Cu (Fm-3m), W-Cl pair (W on Cu's site and Cl on Cu's site), 108-site supercell; r²SCAN; W-Cl distance (in the most stable configuration found) 4.55 Å